Calculated properties

CaPbGa2O5 (Cm, #8) | r2SCAN meta-GGA | K_0: 133 GPa
Ta2W3C2N3 (P3m1, #156) | PET-OMAD-S (machine-learned potential) | K_0: 345 GPa
Cs2CdSe2 (Ibam, #72) | DFT (PBEsol) | K_0: 19 GPa
Hf4VRu (P4/mmm, #123) | SevenNet-0 (machine-learned potential) (remark: not the ground state) | K_0: 109 GPa
La3O4At (P4/mmm, #123) | DFT (PBEsol) | K_0: 58 GPa
Hf2CSb (R-3m, #166) | DFT (PBEsol) | K_0: 147 GPa
HfSnS4 (Pnc2, #30) | DFT (PBEsol) | K_0: 81 GPa
MnRuBi4 (P2/m) | MACE-MPA-0 (machine-learned potential) (remark: not the ground state) | K_0: 58 GPa
B4PAs2Sb (R3m, #160) | DFT (PBEsol) | K_0: 134 GPa
ScSeF (Cmcm, #63) | PET-MAD-S 1.6 (machine-learned potential) | K_0: 67 GPa
SrPt3O6 (Cmmm) | DFT (PBEsol) | K_0: 198 GPa
Sr2LaNbO6 (C2/m, #12) | HSE06 hybrid DFT | K_0: 133 GPa
Zn4RhCu (I4/mmm, #139) | r2SCAN meta-GGA | K_0: 109 GPa
Cs3ClI2 (P-3m1, #164) | DFT (PBEsol) | K_0: 11 GPa
GaB4As4Sb (I-4) | DFT (PBEsol) | K_0: 114 GPa
AgSr2Br5 (C2/c, #15) | PET-OMat-S (machine-learned potential) | K_0: 26 GPa
BaAu2B2 (I4/mmm, #139) | MACE-MPA-0 (machine-learned potential) | K_0: 49 GPa
Cs2Pd2CoS4 (Fmmm, #69) | DFT (PBEsol) | K_0: 24 GPa
YFeOSe2 (C2/m, #12) | DFT (PBEsol) | K_0: 107 GPa
KAg3ZrSe4 (P-43m, #215) | HISS | K_0: 28 GPa
WAl (P-6m2, #187) | DFT (PBEsol) | K_0: 212 GPa
Mg2Si2GeO8 (C2, #5) | DFT (PBEsol) | K_0: 170 GPa
Fe4As3PTe4 (P1, #1) | DFT (PBEsol) | K_0: 133 GPa
Sr2NF (Fd-3m) | HSE06 hybrid DFT | K_0: 60 GPa
Cd3Zn2S4Se (R3m, #160) | DFT (PBEsol) | K_0: 63 GPa
FrAu2CuS2 (C2/m, #12) | DFT (PBEsol) | K_0: 14 GPa
Ag2CuAl6 (P-3m1, #164) | DFT (PBEsol) | K_0: 97 GPa
BaAuCuZn (R3m, #160) | DFT (PBEsol) | K_0: 53 GPa
ZrCu2Sn (Fm-3m, #225) | DFT (PBEsol) | K_0: 130 GPa
AgCuCdGeSe3S (P1, #1) | PET-OMAD-S+D3(BJ) (machine-learned potential) | K_0: 66 GPa
Na3CdH5 (I4/mcm, #140) | MACE-MPA-0 (machine-learned potential) | K_0: 21 GPa
Hg3Mg2Se5 (R3m) | SevenNet-0 (machine-learned potential) | K_0: 44 GPa